When the SnS-type monolayer Ge2STe with Ge and S in the upper half and Ge and Te in the lower half (coherent polarization switching at fixed lattice, s = path length over all atoms) is calculated with r2SCAN+rVV10 (remark: not checked against measurements), the metal-atom polar displacement along the armchair axis (s = 5.11 Å) is -0.53 Å.